DFT results

We ran SevenNet-0 (machine-learned potential) on a neutral Ga_Sc center in Ga₅RuSc (P4/mmm, #123) (28-atom simulation cell, with respect to the elemental phases) and found that its formation energy is 2.48 eV.
When Al6P5Sb (P3m1) is calculated with DFT-HSE06, the calculated widest gap near the Fermi level is 0.508 eV and the calculated gap between filled and empty levels is 0.508 eV.
We ran DFT-PBEsol on the (100) surface of Ti3TaW4 (Cmm2) (6.3 Å film) and found that its density of states within about 0.2 eV of the Fermi level is 1.397 states/eV per atom.
When an O_S center (site 2 of 2) in AlS₃Y₄ (Cmmm, #65) (site fraction 1/12) is calculated with DFT-r2SCAN, the substitution energy is -0.63 eV.
We ran HISS on the (110) surface of PtPdTe4 (C2/m) (7.9 Å film) and found that its density of states within about 0.2 eV of the Fermi level is 0.259 states/eV per atom.
When a Zn_Ni center in La₆NiSn₂ (Fm3̄m, #225) (site fraction 1/4) is calculated with N12, the density of states within about 0.4 eV of the Fermi level is 1.299 states/eV per atom.
When BiMg₁₄Mn (P6̄m2, #187) is calculated with DFT-HSE06, the density of states within about 0.4 eV of the Fermi level is 0.388 states/eV per atom, the spin polarisation near the Fermi level is -6.09 % and the largest spin moment on one atom is 4.622 μB.
We ran DFT-r2SCAN on the (11-20) surface of FrZnAs (P-6m2) (6.4 Å film) and found that its ionization energy is 3.45 eV.